DFT results

| crystal | space group | case | theory | result | measured |
|---|---|---|---|---|---|
| TaNb₂Ru₉ intermetallic | P4/mmm, no. 123 | -2.4% uniaxial deformation along [110] | LDA | N(E) within ~0.4 eV of EF 1.108 states/eV per atom | - |
| Sn | Pm-3m | at 0.5 GPa | WC | bulk modulus K 57 GPa | Sn (tetragonal, I41/amd) at ambient pressure: bulk modulus 55.4 GPa (298 K) |
| IrPtNi2Si4 | Pm | +2.4% biaxial strain in the (100) plane | PBEsol | N(E) within ~0.2 eV of EF 0.339 states/eV per atom; elastic strain energy 15.68 meV atom⁻¹; mean in-plane stress (negative in compression) 7.189 GPa | - |
| In₂B₃PSb₄ | R3m, no. 160 | - | PBE | D_calc 5.808 g/cm3; mean NN distance 2.342 angstrom; a-axis length 3.408 angstrom; c lattice constant 66.51 angstrom; average first-shell bond length around the B site 2.151 angstrom | - |
| Sc2InGaN4 | P21/m | -1.6% biaxial strain in the (001) plane | PET-OMat-S (machine-learned potential) | mean atomic volume 11.2 Å^3/atom | - |
| monoclinic zinc tungstate | - | -0.75% uniaxial deformation along [100] | LDA | elastic strain energy 0.277 meV atom⁻¹; σ (uniaxial, tension positive) -1.152 GPa | - |
| La₂ZnTi₃O₁₀ (lanthanum zinc titanium oxide) | I4̄m2, no. 119 | biaxially strained by +0.5% in the (001) plane | WC | theoretical energy gap 2.03 eV | - |
| BaCr2Sb2S | P4/mmm | - | PET-OMat-S (machine-learned potential) | Voigt–Reuss–Hill shear modulus 20.14 GPa; Young's modulus (Voigt–Reuss–Hill average) 54.19 GPa; elastic stiffness coefficient c11 107.7 GPa; elastic stiffness coefficient c12 49.25 GPa; elastic stiffness coefficient c13 35.70 GPa; elastic stiffness coefficient c33 79.34 GPa | - |